DFT results

## silicon vacancy near the interface between SiO2 and Si0.75Ge0.25(001) strained to the Si lattice, 4.8 Å deep in Si0.75Ge0.25 from interface 2, site coordinated by 1 Ge and 3 Si
TASK results
remark: one site in one model; a nearby site is lower; a lower state of another sort isn't counted; the same calculation in HSE06 missed its lab check
defect transition level (0/-1) above E_V of Si0.75Ge0.25: 0.42 eV

## Si vacancy near the interface of HfO2/SiO2 on Si0.75Ge0.25(001) strained to Si, 7.3 Å into the Si0.75Ge0.25 from interface 1, the upper (001) face of Si0.75Ge0.25 against SiO2, at a site bonded to 2 Ge + 2 Si
HISS results
remark: one site in one model; a metastable level in HSE06; not converged with the cell's size; the same calculation in HSE06 missed its lab check
defect transition level (0/-1) above E_V of Si0.75Ge0.25: 0.71 eV
defect transition level (-1/-2) above E_V of Si0.75Ge0.25: 1.06 eV

## vacant Si site near the interface between a pseudomorphic Si0.75Ge0.25 layer and its Si(001) substrate, Si0.75Ge0.25 side of interface 1, depth 3.4 Å, 4 Si first neighbours
HSE results
remark: one site in one model; a nearby site is lower; a lower state of another sort isn't counted; this method missed its lab check
defect transition level (0/-2) above E_V of Si0.75Ge0.25: 0.39 eV
E_CBM(Si0.75Ge0.25) − ε(0/-2): 0.52 eV
(0/-2) charge transition level above the Si VBM: 0.65 eV
CTL (0/-2) depth below the Si CBM: 0.47 eV